- SiO<sub>2</sub>-covered 4H-SiC(11-20), O vacancy (charge 0; 4.4 Å into the amorphous SiO2 from the interface; nearest its centre are Si at 1.3 Å, Si at 1.3 Å and O at 2.0 Å) in a stack: PBEsol on HSE06 geometries (remark: atoms' shifts narrowly missed their lab check; one small model of the interface) initial-state Si 2p binding-energy shift caused by the defect (mean over 2 atoms 1.3 Å from the defect's centre) -0.04 eV, initial-state O 1s binding-energy shift caused by the defect (one atom 2.0 Å from the defect's centre) 0.13 eV, initial-state O 1s binding-energy shift caused by the defect (one atom 2.3 Å from the defect's centre, the lower in value of 2 sorts there) 0.08 eV, initial-state O 1s binding-energy shift caused by the defect (one atom 2.3 Å from the defect's centre, the higher in value of 2 sorts there) 0.22 eV, initial-state O 1s binding-energy shift caused by the defect (one atom 2.4 Å from the defect's centre) 0.03 eV, initial-state O 1s binding-energy shift caused by the defect (one atom 2.6 Å from the defect's centre) -0.02 eV
- interstitial O in amorphous In-Ga-Zn oxide (In:Ga:Zn = 2:3:1), mean over sites: HSE06 + transition-state theory with r2SCAN prefactors (remark: a learned potential made the glass; not checked against measurements; it may sooner change its charge at most sites; a lower hop is often missed) log10 of the lowest-barrier hop's rate per second (charge 0, the O-O bond passes to another pair of O, at 100 °C) -6.5, log10 of the lowest-barrier hop's rate per second (charge 0, the O-O bond passes to another pair of O, at 250 °C) -0.9, log10 of the lowest-barrier hop's rate per second (charge 0, the O-O bond passes to another pair of O, at 400 °C) 2.2
- HfO<sub>4</sub>Si [I4<sub>1</sub>/amd, #141], zinc-for-hafnium substitution, total magnetic moment 1 μB for q = +1 and 0 μB for q = 0: HSE06 (remark: the same atoms are lower as another defect) mass-weighted displacement ΔQ between the charge states (+1/0) 3.29 amu^½ Å, largest displacement of an atom between the charge states (+1/0) 0.23 Å
- shorted capacitor of tetragonal (P42/nmc) ZrO2 (100) between RuAl(110) electrodes, 8 cation planes thick, clamped to the polar phase's lattice, pseudocubic indices, fourfold axis in the plane along the polar phase's long axis, CsCl-type RuAl strained to fit the film, abrupt single-domain model: LDA on r2SCAN+rVV10 geometries (remark: not checked against measurements) out-of-plane electric field in the film (magnitude) 0.0 MV/cm
- bare WC(0001), ending in W, ordered monolayer of the thiol C6H6S (R-SH → RS* + ½ H2, R = phenyl), grafting density 3.9 molecules/nm², 2 per simulation cell: optB88-vdW on rev-vdW-DF2 geometries (remark: not checked against measurements; noisy by about 0.05 eV) work function of the uncoated surface 5.10 eV
- bare Ta(110), ordered monolayer of the carboxylic acid C8H8O2 (R-COOH → RCOO* + ½ H2, R = benzyl), 5.21 molecules per nm², 2 per cell: rev-vdW-DF2 (remark: this kind of calculation missed its lab check; such tilts were far too large; a carboxylate has bent over, and binds through its carbon too) mean tilt of the tails from the surface normal 25.5 degrees
- rutile TiO2 [P42/mnm], Tc on Ti's site, charge -2, spin 3/2, about Cs symmetry, nucleus: Tc with 6 O at 1.97 to 2.06 Å, part of the defect and with the most spin: r2SCAN on HSE06 geometries (remark: this charge is never the stable one) net spin on the atom (in its Voronoi cell) 1.676 electrons
- θ-Al2O3 [C2/m], Ga on Al's site next to a vacancy of Al, charge -2, spin 1/2, on the Al site with 4 O at a mean 1.77 Å and the Al site with 4 O at a mean 1.77 Å, about C1 symmetry, nucleus: O with 2 Al at 1.89 to 1.90 Å, with the most spin: DD-PBE0 on HSE06 geometries isotropic ¹⁷O hyperfine coupling a -53.5 MHz, axial ¹⁷O hyperfine coupling b (A∥ = a + 2b) -135 MHz, quadrupole coupling eQVzz/h of ¹⁷O -15.8 MHz, net spin on the atom (in its Voronoi cell) 0.919 electrons
- gas-phase dissociative electron attachment e⁻ + RuH(hfac)(CO)2 → RuH(hfac)(CO)⁻ + CO, hfac: hexafluoroacetylacetonato: r2SCAN-D4//ωB97X-D3(BJ) (remark: not checked against measurements) thermochemical threshold energy at 0 K 0.03 eV
- O/4H-SiC(11-20) at 7.5 O per nm², starting from the bare surface, reaction O(g) → O(surface), 1.07 nm² supercell: rev-vdW-DF2//r2SCAN+rVV10 (remark: r2SCAN+rVV10 missed its lab check on metals; a rebuilt layer, which a real surface needn't reach) mean reaction energy (from zero up to this coverage) -7.36 eV
- subsurface interstitial Cl in stepped Ru(10-15), Cl: 1.0 at./nm², strongest-binding site 2.15–4.3 Å deep: rev-vdW-DF2 (remark: this method missed its lab check on pure metals; metastable, as a structure with a displaced host atom lies over 1 eV lower) absorption energy (Cl taken from gaseous HCl minus ½ H2, negative if exothermic) 6.87 eV, energy relative to Cl on the surface 8.89 eV
- a-Ta<sub>2</sub>O<sub>5</sub> (4.7 OH/nm²), surface Ta atom (bonded to 5 O, and to N of the adsorbate; 3.7 Å below the adsorbate-free surface's top heavy atom) beside intact adsorbed SiMe3(NMe2), 0.79 nm⁻² coverage: r2SCAN ΔSCF on r2SCAN+rVV10 geometries (remark: its lab check passed, but had no case like this; one small patch, and a learned potential made the glass; the surface is metastable, as it has a lower form; its calibration, in a metal, may not carry over; at best metastable, as a reacted form is lower; less sure for a transition metal in a compound) core-level Ta 4f7/2 binding energy (from the vacuum level of the adsorbate-free surface, calibrated to one measured line) 30.80 eV
- amorphous In<sub>2</sub>O<sub>3</sub>, In atom (bonded to 5 O; to 6 O without the defect; 3.75 Å from the defect) at an O vacancy (charge +2; the missing O was bonded to 3 In; nearest metals In at 2.3 Å, In at 2.3 Å, In at 2.6 Å, In at 3.0 Å and In at 3.5 Å): r2SCAN (remark: not checked against measurements; a learned potential made the glass; includes a lasting rearrangement of the glass; without the cell's charged background, about 0.2 eV higher per unit of positive charge; with the core hole its sign may differ) initial-state In 1s binding-energy shift (relative to its element's mean in the defect-free film) 0.10 eV, initial-state In 1s binding-energy shift (relative to the same atom without the defect) 0.08 eV
- cubic O<sub>3</sub>Y<sub>2</sub>, germanium-for-yttrium substitution adjacent to a silicon-for-yttrium substitution, charge +1, spin 1/2, on the Y site with 6 O at a mean 2.28 Å and the Y site with 6 O at a mean 2.28 Å, about C1 symmetry, nucleus: O with 1 Ge at 1.89 Å and 3 Y at 2.37 to 2.47 Å, 1.89 Å from the atom with the most spin: HSE06 (remark: this charge is never the stable one) principal ¹⁷O hyperfine value (smallest in size) -46.9 MHz, principal ¹⁷O hyperfine value (middle in size) -47.0 MHz, principal ¹⁷O hyperfine value (largest in size) -97.7 MHz, core-polarization part of the isotropic ¹⁷O hyperfine coupling 13.2 MHz
- H<sub>2</sub>SO<sub>4</sub>-induced splitting of Zr(OH)<sub>3</sub>-OZr(OH)<sub>3</sub> (ZrO<sub>2</sub> model cluster) at its Zr–O bond under aqueous conditions, 3 additional explicit water molecules, 1 M preassociated etchant, incoming ligand binds to the metal first: r2SCAN-D4/SMD//B3LYP-D4 (remark: this method missed its lab check; includes the metal's uptake of water; the metal may hold too few waters; forms with a further bridge, which can be much lower, were left out) Gibbs energy of the fourth transition state relative to the separated reactants (Zr-O breaks, 25 °C) -98.5 kJ/mol
- indium gallium oxide (amorphous, 1 In per 1 Ga), O atom (bonded to 1 In and 2 Ga; 2.82 Å from the defect) at an O vacancy (charge 0; the missing O was bonded to 1 In and 2 Ga; nearest metals Ga at 1.5 Å, In at 1.6 Å, Ga at 2.6 Å, Ga at 3.3 Å and In at 3.4 Å): LAK on r2SCAN geometries (remark: such values missed their lab check; a learned potential made the glass) quadrupole coupling C_Q of ¹⁷O 5.24 MHz
- the Si vacancy on Si/W-terminated C11b WSi2(103), ideal cut: r2SCAN (remark: this method missed its lab check on pure metals' adatoms; this ideal face wouldn't be stable in equilibrium; may not be converged with the cell's size) activation energy of diffusion, formation plus migration (along [010], stoichiometric crystal at 300 °C) 2.13 eV, activation energy of diffusion, formation plus migration (across [010], stoichiometric crystal at 300 °C) 2.91 eV
- a-HfO<sub>2</sub> (6.7 OH/nm²), F atom (bonded to S; F-S 1.57 Å; one of 2 alike) of intact adsorbed SF4, 0.84 nm⁻² coverage: PBEsol ΔSCF on r2SCAN+rVV10 geometries (remark: not checked against measurements; one small patch, and a learned potential made the glass; less sure, as electrons probably drifted into a level that the hole pulls down) core-level F 1s binding-energy shift (relative to F bonded to S in gaseous SF4, F-S 1.56 Å) -2.22 eV
- organosilicate glass (SiCOH) with CH2 as a quarter of its bridges (modelled as Si32C16O48H32), reaction Si-O + H2S → Si-SH + H-O of one molecule with one Si-O bond, at one 1.63 Å bond picked as typical, with the attacked Si bonded to 4 O, and the leaving O to 2 Si at an angle of 144° to the bond: rev-vdW-DF2 on r2SCAN+rVV10 geometries (remark: barely checked against measurements; the glass is a bond-switching model; probably about 0.2 eV too low, to judge by coupled cluster on molecules) transition-state energy (relative to the free gas and the empty glass) 2.03 eV, activation barrier (from the molecule's lowest state beside the bond) 2.52 eV
- indium zinc oxide (amorphous, 2 In per 1 Zn), O atom (neighbours In at 2.04 Å (which has 5 O), In at 2.15 Å (4 O), In at 2.18 Å (5 O); 3.32 Å from the defect) at an O vacancy holding one H (charge -1; as H on metal; the missing O was bonded to 3 In and 1 Zn; nearest metals In at 1.9 Å, In at 2.1 Å, In at 2.6 Å, Zn at 2.7 Å and In at 2.9 Å): r2SCAN ΔSCF (remark: not checked against measurements; a learned potential made the glass; it may ionize in a larger cell; metals trap two of the electrons, and in HSE06 such forms are almost never as stable as charge +1; without the cell's charged background, about 0.2 eV higher per unit of positive charge) core-level O 1s binding-energy shift (relative to its element's mean in the defect-free film) -0.53 eV
- β-Si3N4(0001) with 6.0 NH2 and 6.0 NH per nm², reaction Al-N-H* + SiH2I2 → Al-N-SiH2I* + HI (next cycle's ligand exchange; following N-H* + AlMe3 → N-AlMe2* + CH4 and then N-AlMe2* + NH3 → N-AlMe(NH2)* + CH4 and then N-AlMe(NH2)* + NH3 → N-Al(NH2)2* + CH4; the grafted Al is bonded to one N and two NH2 of the surface), 1.50 nm² cell: r2SCAN+rVV10 (remark: the saddle covers only a later part of the step) change in the cell's outward dipole (at the transition state, from the surface before the step) -1.11 e Å
- reaction IrCl* → Ir* + Cl* on Al/Ir-terminated IrAl(110) precovered with 6.8 Al(CH3) per nm², supercell area of 1.02 nm²: harmonic transition-state theory on RPBE//rev-vdW-DF2 (remark: only an estimate, as no saddle converged) log10 of the forward rate constant in s⁻¹ (200 °C) -8.2, log10 of the forward rate constant in s⁻¹ (300 °C) -4.4, log10 of the forward rate constant in s⁻¹ (400 °C) -1.7
- gaseous GaH2(NiPr2), name: (diisopropylamido)dihydridogallium: G0W0@ωB97X-D3(BJ)//ωB97X-D3(BJ) binding energy of occupied level 1 (counted from the highest, with levels of like energy grouped) 8.2 eV
- amorphous In-Ga-Zn-O (In:Ga:Zn = 2:1:1), O atom (bonded to 4 In; 3.83 Å from the defect) at interstitial H (charge -1; as H on metal; nearest metals In at 1.8 Å, In at 2.1 Å, In at 2.8 Å, Ga at 3.1 Å and In at 3.2 Å): LAK on r2SCAN geometries (remark: such values missed their lab check; a learned potential made the glass; usually not the lowest form at this charge) quadrupole coupling C_Q of ¹⁷O -2.99 MHz